Computed values

crystal	space group	method	maximum long-time d-shell magnetic moment in the paramagnetic phase [μB]	largest instantaneous d-electron local moment [μB]
FeRh<sub>4</sub>CuGa<sub>2</sub>	#123	PBEsol+DMFT	2.985	3.117